DFT results

With r²SCAN, we obtain for NiRh3 (Pmmm) a number of 3d electrons per nickel atom in filled states of 8.7, an EF-referenced center of mass of the occupied Ni 3d partial DOS of -2.16 eV, a number of 4d electrons per rhodium atom in filled states of 8.2 and an EF-referenced center of mass of the occupied Rh 4d partial DOS of -3.12 eV.

Calculations on BaBiPt (P-6m2) with r2SCAN+rVV10 yield a ρλ product along the least favorable axis of 32.7 ×10⁻¹⁶ Ω m².

With r²SCAN, we obtain for Mg3HfIr4 (P4/mmm) (remark: metallic, and in good metals electrons carry most of the heat) a κe (Wiedemann–Franz, 300 K) of 170 W/(m·K), a bulk modulus divided by modulus of rigidity of 1.94, a longitudinal speed of sound of 4.65 km s⁻¹, a shear-wave speed cs of 2.57 km s⁻¹, a Debye-averaged speed of sound of 2.87 km s⁻¹, a Debye temperature θD of 344 K and a minimum phonon thermal conductivity of 0.88 W/(m·K).

Calculations on Ir-193 Mossbauer data on BaF12Ir2 (P-1) with r2SCAN+rVV10 yield a chemical isomer shift of Ir relative to iridium metal of -0.42 mm/s.

Calculations on Ge3SnSr3 (Cmcm) with r²SCAN yield an interband contribution to ε2 at 0.5 eV of 34, an interband contribution to ε2 at 0.75 eV of 17, an interband contribution to ε2 at 1 eV of 19, an interband contribution to ε2 at 1.25 eV of 15, an interband contribution to ε2 at 1.5 eV of 17 and an interband contribution to ε2 at 2 eV of 17.

Calculations on YScNi2Al (Imm2) with r²SCAN yield an interband contribution to ε2 at 0.5 eV of 67, an interband contribution to ε2 at 0.75 eV of 45, an interband contribution to ε2 at 1 eV of 30, an interband contribution to ε2 at 1.25 eV of 25, an interband contribution to ε2 at 1.5 eV of 20 and an interband contribution to ε2 at 2 eV of 16.

With r²SCAN, we obtain for AuSSn2 (R-3m) an interband contribution to ε2 at 0.5 eV of 42, an interband contribution to ε2 at 0.75 eV of 39, an interband contribution to ε2 at 1 eV of 41, an interband contribution to ε2 at 1.25 eV of 37, an interband contribution to ε2 at 1.5 eV of 28 and an interband contribution to ε2 at 2 eV of 27.

With r²SCAN, we obtain for B6Nb2TaTi2 (Cmmm) a Drude plasma frequency of 3.61 eV, a root-mean-square Fermi velocity of 5.20 ×10⁵ m/s, an electrical resistivity times electron MFP of 20.5 ×10⁻¹⁶ Ω m², a minimum plasma frequency of 2.97 eV, a max. plasma freq. of 4.40 eV and a resistivity × MFP along the best axis of 14.4 ×10⁻¹⁶ Ω m².

With r²SCAN, we obtain for AgFe3Pt4 (P4/mmm) a computed bandgap energy of 0.00 eV.

With r2SCAN+rVV10, we obtain for C6H8Cl2F3N3 (Cmcm) a nearest-neighbour bond length d(H–N) of 1.02 Å, a nearest-neighbour bond length d(C–F) of 1.33 Å, a nearest-neighbour bond length d(C–N) of 1.35 Å and a nearest-neighbour bond length d(H–Cl) of 2.13 Å.

With r²SCAN, we obtain for AlCo2La2 (C2/c) a minimum Co–Co interatomic distance of 2.38 Å, a nearest-neighbour bond length d(Co–Al) of 2.60 Å and a nearest-neighbour bond length d(La–Co) of 2.90 Å.

Calculations on FeGa2Ti2 (I4_1/amd) with r²SCAN yield a bulk modulus B of 113 GPa.

With r²SCAN, we obtain for FeTi2V (P4/mmm) an enthalpy of formation of -0.10 eV atom⁻¹.

Calculations on PaTaO5 (C2/c) with r²SCAN yield a convex hull distance ΔE_hull of 0.0 meV/atom, an atomisation energy per atom of 7.57 eV atom⁻¹, a volumetric mass density of 8.23 g/cm3 and an E_form (SOC) of -3.502 eV atom⁻¹.

With r2SCAN+rVV10, we obtain for Br4Ce3LaO4 (Amm2) an enthalpy of formation of -3.25 eV atom⁻¹.

With r2SCAN+rVV10, we obtain for AuScSnTe3 (Cmcm) a number of 5d electrons per gold atom in filled states of 9.6, an EF-referenced center of mass of the occupied Au 5d partial DOS of -5.24 eV, a number of 3d electrons per scandium atom in filled states of 1.8, an EF-referenced center of mass of the occupied Sc 3d partial DOS of -2.74 eV, a number of 5s electrons per tin atom in filled states of 1.9 and an EF-referenced center of mass of the occupied Sn 5s partial DOS of -6.76 eV.

Calculations on σ-Ni2O7P2 with r2SCAN+U yield an average Bader volume of Ni of 9.3 Å³, an average Bader volume of P of 2.6 Å³ and an average Bader volume of O of 12.9 Å³.

Calculations on AuSY2 (Cmcm) with r²SCAN yield a shear modulus G of 39.1 GPa, an elastic modulus of 103 GPa, a Poisson's coefficient ν of 0.32, a volumetric mass density of 7.41 g/cm3, a K of 92.8 GPa and a universal elastic anisotropy (AU) of 1.3.

With r²SCAN, we obtain for NaBr2F8 (I422) a nearest-neighbour bond length d(Br–F) of 1.88 Å and a nearest-neighbour bond length d(Na–F) of 2.46 Å.

With r²SCAN, we obtain for IrY8 (P-62m) a N_4d(EF) of Y in states/(eV·Y atom) of 0.87 and a N_5d(EF) of Ir in states/(eV·Ir atom) of 0.20.

With r2SCAN+U, we obtain for CNpO5Rb (Pmn2_1) an average Bader volume of Rb of 27.6 Å³, an average Bader volume of Np of 15.7 Å³, an average Bader volume of C of 3.4 Å³ and an average Bader volume of O of 16.6 Å³.

Calculations on CdI6Po (C2/m) with r2SCAN+rVV10 yield an enthalpy of formation of -0.38 eV atom⁻¹.

With r²SCAN, we obtain for Zr2NbC2 (C2/m) an elastic tensor component C46 of -8.2 GPa.

Calculations on FrPRa (Pnma) with r2SCAN+rVV10 yield an average Bader charge of Fr of 0.63 e, an average Bader charge of Ra of 1.27 e and an average Bader charge of P of -1.90 e.

Calculations on Mg6SbZn (Amm2) with r²SCAN yield a σ_abs/V for a small spherical nanoparticle in water at λ = 400–700 nm of 7.4 μm²/μm³ and a σ_abs/V for a small spherical nanoparticle in water at λ = 700–1350 nm of 2.1 μm²/μm³.

Calculations on InPSe5Ti (C2/m) with r2SCAN + SOC yield an energy separation of the spin-split valence bands of 0.00 meV, a k-linear spin-splitting coefficient of the valence band of 0.00 eV Å, an energy separation of the spin-split conduction bands of 0.00 meV and a spin-splitting coefficient α for conduction electrons of 0.00 eV Å.

With r²SCAN, we obtain for Al3Pa2Zn (P6_3/mmc) an average Bader volume of Pa of 24.1 Å³, an average Bader volume of Zn of 19.3 Å³ and an average Bader volume of Al of 16.1 Å³.

With r²SCAN, we obtain for Ag2Au9Pt (P4/mmm) a ρλ product along the least favorable axis of 13.4 ×10⁻¹⁶ Ω m².

With r²SCAN, we obtain for CLa6N2O3 (C2/m) an elastic tensor component C11 of 219 GPa, an elastic tensor component C12 of 76.3 GPa, an elastic tensor component C13 of 76.1 GPa, an elastic tensor component C22 of 218 GPa, an elastic tensor component C23 of 89.7 GPa and an elastic tensor component C33 of 206 GPa.

Calculations on Al4Mn3Ni (Pmmm) with r²SCAN yield a Drude plasma frequency of 2.73 eV, a root-mean-square Fermi velocity of 2.88 ×10⁵ m/s, an electrical resistivity times electron MFP of 20.6 ×10⁻¹⁶ Ω m², a minimum plasma frequency of 2.12 eV, a max. plasma freq. of 3.25 eV and a resistivity × MFP along the best axis of 13.5 ×10⁻¹⁶ Ω m².

Calculations on CuHfZn (P-62m) with r²SCAN yield an elastic tensor component C11 of 218 GPa, an elastic tensor component C12 of 80.4 GPa, an elastic tensor component C13 of 123 GPa, an elastic tensor component C33 of 172 GPa and an elastic tensor component C44 of 105 GPa.

Calculations on Au3Pd2Sn2 (C2/m) with r²SCAN yield an elastic tensor component C46 of 9.5 GPa.